Simulation summary

CoSi (No. 216)
functional: GGA-PBEsol
DOS within ~0.2 eV of E$_F$: 0.490 states/eV per atom
average Fermi velocity: 5.854 10⁵ m/s
relative energy vs. the P213 polymorph: 1119 meV atom⁻¹

ordered InP$_{0.5}$Sb$_{0.5}$ (No. 160), external pressure of 2 GPa
functional: PBEsol+D3(BJ)
DOS within ~0.2 eV of E$_F$: 0.044 states/eV per atom